## Na3AlP2 [Ibam, #72], electrons as charge carriers
HSE06 with spin–orbit coupling results
peak τ-scaled power factor σS²/τ at 300 K: 8.2 ×10¹⁰ W/(m K² s)
peak τ-scaled power factor σS²/τ at 600 K: 26 ×10¹⁰ W/(m K² s)
peak τ-scaled power factor σS²/τ at 900 K: 48 ×10¹⁰ W/(m K² s)